r2SCAN predicts that P$_\text{Se}$ (site 2 of 2) in triclinic TaW$_4$S$_8$Se$_2$ (space group P1) (site fraction 1/4) (remark: doubtful: the average over energy may be far from the value at the Fermi level itself, and can even change the other way) has an electronic DOS in a window of about ±0.4 eV centered on the Fermi energy of 0.280 states/eV per atom. r2SCAN gives neutral V$_\text{Sc}$ (site 2 of 2) in monoclinic Sc$_6$S$_5$ (space group C2/m) (S-rich environment, 33 atoms per supercell) a defect formation enthalpy ΔH$_f$ of -2.15 eV. r²SCAN+SOC predicts that Lu$_\text{Ti}$ in cubic Ti$_3$Sn (space group Pm-3m) (site fraction 1/24) has an electronic DOS in a window of about ±0.4 eV centered on the Fermi energy of 1.318 states/eV per atom. LDA gives IrCoAg2Te4 (space group P2/m) (remark: doubtful: it includes the strain energy of another functional's geometry) a ΔE$_{mix}$ vs. R-3m AgIrTe$_2$ and R-3m AgCoTe$_2$ of 19.54 meV per atom. r2SCAN predicts that the tetragonal In$_4$GaAs$_4$Sb(100) surface (space group I-4m2) (thickness t = 6.5 Å) has a CBM depth below vacuum of 4.51 eV. HSE06+D3(BJ) predicts that orthorhombic ZrTaNbMoS$_8$ (space group Pmm2) has a calculated energy band gap of 0.00 eV. r2SCAN gives Fe substituting for V in alpha-Cu3V2O8 (space group P-1) (1 in 4) (remark: doubtful: two programs disagree under PBEsol) a substitution energy of 5.87 eV. HSE06 predicts that the (111) surface of TaH2 (space group Fm-3m) (5.2 Å film) has an electronic DOS in a window of about ±0.2 eV centered on the Fermi energy of 0.447 states/eV per atom. HSE06 gives tetragonal Nb$_2$Ir$_2$GaBi (space group I-42d) a lattice parameter a of 6.145 Å, a unit-cell parameter c of 12.26 Å, a calculated density of 12.18 g cm⁻³, a mean nearest-neighbor separation of 2.596 Å and an average distance from Bi to its 4 nearest neighbors of 2.706 Å. PBEsol gives the rhombohedral CsRb$_4$I$_5$(11-20) surface (space group R-3m) (thickness t = 5.2 Å) an ionization energy of 5.47 eV. HSE06 gives the tetragonal Nb$_5$Pd$_4$Au(110) surface (space group P4/mmm) (thickness t = 7.9 Å) a calculated energy band gap of 0.00 eV. r2SCAN predicts that the cubic BaCd(110) surface (space group Pm-3m) (thickness t = 11.7 Å) has a mean nearest-neighbor separation of 3.522 Å, a slab thickness between the outermost nuclei of 9.143 Å and a minimum atomic pair distance r$_{min}$ of 3.503 Å.